HISS gives AuBe5-type Pt₅U a magnetic moment of 0.31 μB/atom.

HSEsol predicts that a 2D form of trigonal MnTe₂ in P-3m1, no. 164 (1 layer) has a magnetic moment of 1.03 μB/atom.

r2SCAN+rVV10 predicts that an orthorhombic MnCr₅Ta₆(001) slab in Immm, no. 71 (6.5 Å film) has a magnetic moment of 0.84 μB/atom.

HSE06 gives monoclinic Cr₂RhRuP₄ in Pm, no. 6 (remark: not the ground state; doubtful: the cell isn't fully relaxed) a magnetic moment of 0.59 μB/atom.